Calculated properties

crystal  space group  case  theory  remark  result  observed
HgMg$_{3}$N$_{2}$O  P4/mmm  -  r2SCAN meta-GGA  -  ρ 6.358 g/cm^3; avg. NN distance r$_{NN}$ 2.076 Å; unit cell dimension a 3.096 Å; length of lattice vector c 8.651 Å  -
P  Pm-3m  -  HSE06+D3(BJ)  doubtful  G$_{Hill}$ 48.16 GPa; aggregate Young's modulus Y (VRH) 131.2 GPa; polycrystalline Poisson's ratio ν (Hill average) 0.362  P (white, I-43m): shear modulus = 1.77 GPa, Young's modulus = 4.61 GPa, Poisson's ratio = 0.335
Pt$_{9}$Fe$_{7}$  I4/mmm  -  SevenNet-0 (machine-learned potential)  not the ground state  bulk modulus K 196 GPa  -
ordered CdSn$_{0.5}$Ge$_{0.5}$PSb  C2  cell parameters taken from Cd$_{2}$SnGeP$_{2}$As$_{2}$  HSE06 hybrid DFT  -  calculated energy band gap 0.82 eV  -